DFT results

| Compound | Space group | System | Theory | Remark | Result |
|---|---|---|---|---|---|
| wurtzite ZnO | P63mc | interstitial nitrogen atom (N_{i}), charge +1, 2 unpaired electrons, no free-carrier scattering, 1e20 defects/cm³ | PBEsol (partly with r2SCAN force constants) + T-matrix and Boltzmann transport | the same calculation in r2SCAN missed its lab check on dopants that give free carriers; the defect's scattering is probably a little low; leaves out scattering by the defect's spin or reorientation; from a small supercell, whose images affect the defect strongly | lattice thermal conductivity at 300 K (perpendicular to c) 34.8 W/(m K); lattice thermal conductivity at 300 K (along c) 36.7 W/(m K) |
| splitting of surface-bound SiH2I2 into adsorbed SiH2I and one iodine adatom on the silicon-terminated (112) face of tetragonal WSi2 precovered with 12.9 oxygen atoms per square nanometer | - | 1.24 nm² cell | optB88-vdW//rev-vdW-DF2 | the same calculation in rev-vdW-DF2 missed its lab check on clean surfaces' barriers; the surface itself rearranges; it may split as it lands; may include a further rebuilding of the surface; only an estimate, as no saddle converged | activation barrier from the adsorbed reactant 1.57 eV |
| Cu substituting for Al at the coincidence interface of NiAl(110) with Ru(0001) | - | one solute atom per 0.93 nm², matched at 8:15 surface cells, rotated by 30°, Ru strained by -0.2% and -2.2% | RPBE | not checked against measurements; an idealized interface, with no sites tried inside the Ru | segregation energy from a substitutional site in bulk NiAl (negative if bound) (most stable site) -0.10 eV |
| surface-hydroxylated m-HfO2(-111) (2.3 OH_t and 2.3 OH_br per nm²) | - | C atom (bonded to 3 H and N) of intact adsorbed MeNH2, coverage 0.76 per nm² | HSE06 ΔSCF on r2SCAN+rVV10 geometries | not checked against measurements | core-level C 1s binding-energy shift (relative to C bonded to 3 H and N in gaseous MeNH2) -0.35 eV |